{"compound": "MgGa₂SnN₄", "space_group": "I-42m, #121", "system": "(101) facet, outermost layer half a plane of Mg, subsurface N, from the bulk band edges", "method": "HSE06", "ionisation energy [eV]": 5.98}